r2SCAN and HSE06 gives Y<sub>2</sub>Cu<sub>2</sub>O<sub>5</sub> (Pna2<sub>1</sub>) a frequency of the strongest IR mode of 415 cm⁻¹, an intensity of the strongest IR band of 1305 km/mol, a total integrated IR intensity of 6012 km/mol and a highest polar LO phonon frequency of 647 cm⁻¹. PBEsol + spin-orbit coupling gives Zr<sub>2</sub>CuSb<sub>3</sub> (P-4m2) a superconducting gap Δ of 0.060 meV, a London penetration length of 69 nm, a coherence length in the superconducting state of 990 nm, a renormalized Sommerfeld coefficient γ<sub>0</sub>(1 + λ<sub>ep</sub>) of 12 mJ/(K² mol of formula units), a DOS at E<sub>F</sub> summed over both spin channels of 0.59 per eV per atom and a plasma frequency of 3.4 eV.